Computed values

## a-InGaZnO₄, Ga atom (bonded to 5 O; 3.68 Å from the defect) at interstitial H (charge -1; as H on metal; nearest metals In at 1.9 Å, In at 1.9 Å, Ga at 2.8 Å, Ga at 2.8 Å and Zn at 3.2 Å)
DFT (r2SCAN) results
remark: such values missed their lab check; a learned potential made the glass; usually not the lowest form at this charge; includes a lasting rearrangement of the glass
NQCC C_Q for Ga-71: -9.5 MHz
EFG tensor asymmetry: 0.33